First-principles data

Crystal & Symmetry & Method & Result \\
\hline
orthorhombic Ca$_{2}$Ag$_{4}$Al$_{5}$ & #69 & DFT (r2SCAN) & partial DOS of Ca 3d states at E$_{F}$ per eV and Ca atom 0.27; partial DOS of Ag 4d states at E$_{F}$ per eV and Ag atom 0.043; partial DOS of Al 3p states at E$_{F}$ per eV and Al atom 0.32 \\
cubic Sc$_{3}$Te$_{3}$Se & #214 & r2SCAN+rVV10 & partial DOS of Sc 3d states at E$_{F}$ per eV and Sc atom 0.90; partial DOS of Te 5s states at E$_{F}$ per eV and Te atom 0.001; partial DOS of Te 5p states at E$_{F}$ per eV and Te atom 0.13; partial DOS of Se 4p states at E$_{F}$ per eV and Se atom 0.033 \\
tetragonal CaPd$_{5}$Au$_{2}$ & #139 & DFT (r2SCAN) & partial DOS of Ca 3d states at E$_{F}$ per eV and Ca atom 0.076; partial DOS of Pd 4d states at E$_{F}$ per eV and Pd atom 0.66; partial DOS of Au 5d states at E$_{F}$ per eV and Au atom 0.091 \\
tetragonal TiNbZn$_{6}$ & #123 & DFT (r2SCAN) & partial DOS of Ti 3d states at E$_{F}$ per eV and Ti atom 1.30; partial DOS of Nb 4d states at E$_{F}$ per eV and Nb atom 1.04; partial DOS of Zn 3d states at E$_{F}$ per eV and Zn atom 0.012 \\
hexagonal ScZrCu$_{4}$Ga$_{2}$ & #187 & DFT (r2SCAN) & partial DOS of Sc 3d states at E$_{F}$ per eV and Sc atom 0.61; partial DOS of Zr 4d states at E$_{F}$ per eV and Zr atom 0.71; partial DOS of Cu 3d states at E$_{F}$ per eV and Cu atom 0.10; partial DOS of Ga 4s states at E$_{F}$ per eV and Ga atom 0.014; partial DOS of Ga 4p states at E$_{F}$ per eV and Ga atom 0.38 \\
Sc3Ag2Zn3 & P-62m & DFT (r2SCAN) & partial DOS of Sc 3d states at E$_{F}$ per eV and Sc atom 1.33; partial DOS of Ag 4d states at E$_{F}$ per eV and Ag atom 0.058; partial DOS of Zn 3d states at E$_{F}$ per eV and Zn atom 0.009 \\
tetragonal Ca$_{4}$Bi$_{2}$N & #139 & r2SCAN+rVV10 & partial DOS of Ca 3d states at E$_{F}$ per eV and Ca atom 0.16; partial DOS of Bi 6s states at E$_{F}$ per eV and Bi atom 0.004; partial DOS of Bi 6p states at E$_{F}$ per eV and Bi atom 0.85; partial DOS of N 2p states at E$_{F}$ per eV and N atom 0.44 \\
tetragonal Mg$_{2}$Pt$_{6}$B & #123 & DFT (r2SCAN) & partial DOS of Pt 5d states at E$_{F}$ per eV and Pt atom 0.54; partial DOS of B 2p states at E$_{F}$ per eV and B atom 0.12 \\